When the band of the O-H stretch of hydrogen-bonded OH bonded to Si (the 2nd highest in wavenumber of 3 such; one mode per cell) at the reacting site after the step O-H* + SiMe3(NEt2) → O-SiMe2(NEt2)* + CH4 on amorphous SiO2 surface model (OH coverage = 4.1 nm⁻²) (in-plane cell area of 1.5 nm²) is calculated with r2SCAN+rVV10 (remark: one small patch, and a learned potential made the glass; the product may have lower forms), the average length of the bonds undergoing the stretching vibration is 0.982 Å, the bond-projected interatomic force constant in Cartesian coordinates is 39.7 eV/Å² and the hydrogen-bonded H···O separation is 1.66 Å.
When the band of the Si-H stretch of SiH bonded to three Si (2 modes per cell) at the reacting site after the step Si-H* + CoCp2 → Si-C5H5* + CoH(C5H5) on Si(100)-(2×1), with one H on each dimer atom (1.2 nm² cell) is calculated with r2SCAN+rVV10 (remark: the product may have lower forms), the average length of the bonds undergoing the stretching vibration is 1.488 Å and the bond-projected interatomic force constant in Cartesian coordinates is 16.4 eV/Å².